First-principles data

r2SCAN meta-GGA run on MoP (space group P-6m2) finished: Mo d-band centre (occupied states only) = -3.35 eV